gaseous PtS2, name: platinum disulfide by binary-encounter-Bethe (BEB) theory on G0W0 levels//ωB97X-D3(BJ) (remark: not checked against measurements; spin-contaminated) => rate coefficient for ionization by electron impact (Maxwell–Boltzmann distribution, k_BT_e = 2 eV) 5.2e-16 m³/s, rate coefficient for ionization by electron impact (Maxwell–Boltzmann distribution, k_BT_e = 3 eV) 4e-15 m³/s, rate coefficient for ionization by electron impact (Maxwell–Boltzmann distribution, k_BT_e = 5 eV) 2.4e-14 m³/s, rate coefficient for ionization by electron impact (Maxwell–Boltzmann distribution, k_BT_e = 10 eV) 1.1e-13 m³/s
gaseous Zn(OAc), name: (acetato)zinc by binary-encounter-Bethe (BEB) theory on G0W0 levels//ωB97X-D3(BJ) (remark: not checked against measurements) => rate coefficient for ionization by electron impact (Maxwell–Boltzmann distribution, k_BT_e = 2 eV) 3.2e-16 m³/s, rate coefficient for ionization by electron impact (Maxwell–Boltzmann distribution, k_BT_e = 3 eV) 2.2e-15 m³/s, rate coefficient for ionization by electron impact (Maxwell–Boltzmann distribution, k_BT_e = 5 eV) 1.3e-14 m³/s, rate coefficient for ionization by electron impact (Maxwell–Boltzmann distribution, k_BT_e = 10 eV) 6.7e-14 m³/s
gaseous GeH(SiH3), name: hydrido(silyl)germanium by binary-encounter-Bethe (BEB) theory on G0W0 levels//ωB97X-D3(BJ) (remark: not checked against measurements) => rate coefficient for ionization by electron impact (Maxwell–Boltzmann distribution, k_BT_e = 2 eV) 5.7e-16 m³/s, rate coefficient for ionization by electron impact (Maxwell–Boltzmann distribution, k_BT_e = 3 eV) 3.8e-15 m³/s, rate coefficient for ionization by electron impact (Maxwell–Boltzmann distribution, k_BT_e = 5 eV) 2.1e-14 m³/s, rate coefficient for ionization by electron impact (Maxwell–Boltzmann distribution, k_BT_e = 10 eV) 8.8e-14 m³/s
gaseous Sb(NCO)3, name: tris(isocyanato)antimony by binary-encounter-Bethe (BEB) theory on G0W0 levels//ωB97X-D3(BJ) (remark: not checked against measurements) => rate coefficient for ionization by electron impact (Maxwell–Boltzmann distribution, k_BT_e = 2 eV) 2.2e-16 m³/s, rate coefficient for ionization by electron impact (Maxwell–Boltzmann distribution, k_BT_e = 3 eV) 2.2e-15 m³/s, rate coefficient for ionization by electron impact (Maxwell–Boltzmann distribution, k_BT_e = 5 eV) 1.7e-14 m³/s, rate coefficient for ionization by electron impact (Maxwell–Boltzmann distribution, k_BT_e = 10 eV) 9.9e-14 m³/s
gaseous AsH2Et, name: ethylarsine by binary-encounter-Bethe (BEB) theory on G0W0 levels//ωB97X-D3(BJ) (remark: not checked against measurements) => rate coefficient for ionization by electron impact (Maxwell–Boltzmann distribution, k_BT_e = 2 eV) 3.3e-16 m³/s, rate coefficient for ionization by electron impact (Maxwell–Boltzmann distribution, k_BT_e = 3 eV) 2.6e-15 m³/s, rate coefficient for ionization by electron impact (Maxwell–Boltzmann distribution, k_BT_e = 5 eV) 1.7e-14 m³/s, rate coefficient for ionization by electron impact (Maxwell–Boltzmann distribution, k_BT_e = 10 eV) 8.4e-14 m³/s
gaseous NiF3, name: nickel trifluoride by binary-encounter-Bethe (BEB) theory on G0W0 levels//ωB97X-D3(BJ) (remark: not checked against measurements) => rate coefficient for ionization by electron impact (Maxwell–Boltzmann distribution, k_BT_e = 2 eV) 1.9e-17 m³/s, rate coefficient for ionization by electron impact (Maxwell–Boltzmann distribution, k_BT_e = 3 eV) 3.2e-16 m³/s, rate coefficient for ionization by electron impact (Maxwell–Boltzmann distribution, k_BT_e = 5 eV) 3.6e-15 m³/s, rate coefficient for ionization by electron impact (Maxwell–Boltzmann distribution, k_BT_e = 10 eV) 2.8e-14 m³/s
gaseous TaCl(NMe2), name: chloro(dimethylamido)tantalum by binary-encounter-Bethe (BEB) theory on G0W0 levels//ωB97X-D3(BJ) (remark: not checked against measurements; a ground state's spin is unsure; spin-contaminated) => rate coefficient for ionization by electron impact (Maxwell–Boltzmann distribution, k_BT_e = 2 eV) 1.9e-15 m³/s, rate coefficient for ionization by electron impact (Maxwell–Boltzmann distribution, k_BT_e = 3 eV) 9.2e-15 m³/s, rate coefficient for ionization by electron impact (Maxwell–Boltzmann distribution, k_BT_e = 5 eV) 4e-14 m³/s, rate coefficient for ionization by electron impact (Maxwell–Boltzmann distribution, k_BT_e = 10 eV) 1.6e-13 m³/s
gaseous ZnEt2(py), name: diethyl(pyridine)zinc by binary-encounter-Bethe (BEB) theory on G0W0 levels//ωB97X-D3(BJ) (remark: not checked against measurements) => rate coefficient for ionization by electron impact (Maxwell–Boltzmann distribution, k_BT_e = 2 eV) 9.7e-16 m³/s, rate coefficient for ionization by electron impact (Maxwell–Boltzmann distribution, k_BT_e = 3 eV) 6.7e-15 m³/s, rate coefficient for ionization by electron impact (Maxwell–Boltzmann distribution, k_BT_e = 5 eV) 4e-14 m³/s, rate coefficient for ionization by electron impact (Maxwell–Boltzmann distribution, k_BT_e = 10 eV) 2e-13 m³/s
gaseous Mg(OH)(acac), name: (acetylacetonato)(hydroxo)magnesium by binary-encounter-Bethe (BEB) theory on Hartree-Fock orbitals with an ωB97M-V threshold (remark: not checked against measurements) => rate coefficient for ionization by electron impact (Maxwell–Boltzmann distribution, k_BT_e = 2 eV) 3.4e-16 m³/s, rate coefficient for ionization by electron impact (Maxwell–Boltzmann distribution, k_BT_e = 3 eV) 2.7e-15 m³/s, rate coefficient for ionization by electron impact (Maxwell–Boltzmann distribution, k_BT_e = 5 eV) 1.9e-14 m³/s, rate coefficient for ionization by electron impact (Maxwell–Boltzmann distribution, k_BT_e = 10 eV) 1e-13 m³/s
gaseous MoF4Cl, name: chlorotetrafluoromolybdenum by binary-encounter-Bethe (BEB) theory on G0W0 levels//ωB97X-D3(BJ) (remark: not checked against measurements) => rate coefficient for ionization by electron impact (Maxwell–Boltzmann distribution, k_BT_e = 2 eV) 8e-17 m³/s, rate coefficient for ionization by electron impact (Maxwell–Boltzmann distribution, k_BT_e = 3 eV) 9.5e-16 m³/s, rate coefficient for ionization by electron impact (Maxwell–Boltzmann distribution, k_BT_e = 5 eV) 8.6e-15 m³/s, rate coefficient for ionization by electron impact (Maxwell–Boltzmann distribution, k_BT_e = 10 eV) 5.9e-14 m³/s
gaseous Mo(NtBu)(NMe2), name: (tert-butylimido)(dimethylamido)molybdenum by binary-encounter-Bethe (BEB) theory on G0W0 levels//ωB97X-D3(BJ) (remark: not checked against measurements) => rate coefficient for ionization by electron impact (Maxwell–Boltzmann distribution, k_BT_e = 2 eV) 1.6e-15 m³/s, rate coefficient for ionization by electron impact (Maxwell–Boltzmann distribution, k_BT_e = 3 eV) 9.6e-15 m³/s, rate coefficient for ionization by electron impact (Maxwell–Boltzmann distribution, k_BT_e = 5 eV) 5e-14 m³/s, rate coefficient for ionization by electron impact (Maxwell–Boltzmann distribution, k_BT_e = 10 eV) 2.3e-13 m³/s
gaseous Ta(O)H(OiPr)2, name: hydridodiisopropoxooxotantalum by binary-encounter-Bethe (BEB) theory on G0W0 levels//ωB97X-D3(BJ) (remark: not checked against measurements) => rate coefficient for ionization by electron impact (Maxwell–Boltzmann distribution, k_BT_e = 2 eV) 4.1e-16 m³/s, rate coefficient for ionization by electron impact (Maxwell–Boltzmann distribution, k_BT_e = 3 eV) 4e-15 m³/s, rate coefficient for ionization by electron impact (Maxwell–Boltzmann distribution, k_BT_e = 5 eV) 3e-14 m³/s, rate coefficient for ionization by electron impact (Maxwell–Boltzmann distribution, k_BT_e = 10 eV) 1.7e-13 m³/s
gaseous Cu(OH)(dmap), name: (1-dimethylamino-2-propoxo)(hydroxo)copper by binary-encounter-Bethe (BEB) theory on G0W0 levels//ωB97X-D3(BJ) (remark: not checked against measurements) => rate coefficient for ionization by electron impact (Maxwell–Boltzmann distribution, k_BT_e = 2 eV) 4.8e-16 m³/s, rate coefficient for ionization by electron impact (Maxwell–Boltzmann distribution, k_BT_e = 3 eV) 3.8e-15 m³/s, rate coefficient for ionization by electron impact (Maxwell–Boltzmann distribution, k_BT_e = 5 eV) 2.5e-14 m³/s, rate coefficient for ionization by electron impact (Maxwell–Boltzmann distribution, k_BT_e = 10 eV) 1.4e-13 m³/s
gaseous AlS, name: aluminium monosulfide by binary-encounter-Bethe (BEB) theory on G0W0 levels//ωB97X-D3(BJ) (remark: not checked against measurements) => rate coefficient for ionization by electron impact (Maxwell–Boltzmann distribution, k_BT_e = 2 eV) 6.4e-16 m³/s, rate coefficient for ionization by electron impact (Maxwell–Boltzmann distribution, k_BT_e = 3 eV) 4.2e-15 m³/s, rate coefficient for ionization by electron impact (Maxwell–Boltzmann distribution, k_BT_e = 5 eV) 2.1e-14 m³/s, rate coefficient for ionization by electron impact (Maxwell–Boltzmann distribution, k_BT_e = 10 eV) 8.3e-14 m³/s
gaseous Ir(O2CH)3, name: tris(formato)iridium by binary-encounter-Bethe (BEB) theory on G0W0 levels//ωB97X-D3(BJ) (remark: not checked against measurements) => rate coefficient for ionization by electron impact (Maxwell–Boltzmann distribution, k_BT_e = 2 eV) 4.9e-16 m³/s, rate coefficient for ionization by electron impact (Maxwell–Boltzmann distribution, k_BT_e = 3 eV) 3.8e-15 m³/s, rate coefficient for ionization by electron impact (Maxwell–Boltzmann distribution, k_BT_e = 5 eV) 2.5e-14 m³/s, rate coefficient for ionization by electron impact (Maxwell–Boltzmann distribution, k_BT_e = 10 eV) 1.3e-13 m³/s
gaseous BH2(OH2), name: aquadihydridoboron by binary-encounter-Bethe (BEB) theory on G0W0 levels//ωB97X-D3(BJ) (remark: not checked against measurements) => rate coefficient for ionization by electron impact (Maxwell–Boltzmann distribution, k_BT_e = 2 eV) 7.4e-16 m³/s, rate coefficient for ionization by electron impact (Maxwell–Boltzmann distribution, k_BT_e = 3 eV) 3.3e-15 m³/s, rate coefficient for ionization by electron impact (Maxwell–Boltzmann distribution, k_BT_e = 5 eV) 1.4e-14 m³/s, rate coefficient for ionization by electron impact (Maxwell–Boltzmann distribution, k_BT_e = 10 eV) 5.2e-14 m³/s